## orthorhombic LaTaO₄, Rh replacing Ta (Rh_Ta), 1/4 substitution
hybrid DFT (HSE06) results
calculated gap between filled and empty levels: 1.788 eV
net spin moment of the cell: 2 μB
largest spin moment on one atom: 1.134 μB

## B₇N₄P₃ (Imm2)
DFT (PBEsol) results
calculated widest gap near the Fermi level: 0.555 eV
calculated gap between filled and empty levels: 0.555 eV

## Ba3AsPS8 (P3m1)
DFT (r2SCAN) results
density: 3.737 g/cm³
mean distance to the nearest neighbour: 2.335 Å
lattice constant a: 6.730 Å
lattice constant c: 8.770 Å
mean distance from P to its 4 nearest neighbours: 2.036 Å
mean distance from As to its 4 nearest neighbours: 2.149 Å

## K₃Na₃Pt₃SbTe₅ (P1), well-separated dopants
DFT (r2SCAN) results
calculated gap between filled and empty levels: 0.234 eV